Calculated properties

Q: What does PBEsol + Boltzmann transport with a constant mean free path give for Rh2Ge in Pnma (r2SCAN structure, axes b < a < c) (remark: not checked against measurements)?
A: The orbital contribution to the transverse MR ratio (3-axis avg., B·λ = 100 T·nm) is 2.8 %, the orbital contribution to the transverse MR ratio (3-axis avg., B·λ = 1000 T·nm) is 63 %, the longitudinal Lorentz-force magnetoresistance Δρ/ρ0 (three-axis mean, B × mean free path = 100 T nm) is 1.2 % and the longitudinal Lorentz-force magnetoresistance Δρ/ρ0 (three-axis mean, B × mean free path = 1000 T nm) is 22 %.